First-principles data

Task: estimate the rVV10 result for Zr3TiS4Se4 in Cm (remark: doubtful: the cell and its end members may not have kept one structure).
Answer: ΔE$_{mix}$ vs. P63mc ZrSSe and P63mc TiSSe 15.15 meV per atom

Task: estimate the optB86b-vdW result for monoclinic ZrTiS$_2$Se$_2$ in #8 (remark: doubtful: it includes the strain energy of another functional's geometry).
Answer: ΔE$_{mix}$ vs. P63mc ZrSSe and P63mc TiSSe 21.57 meV per atom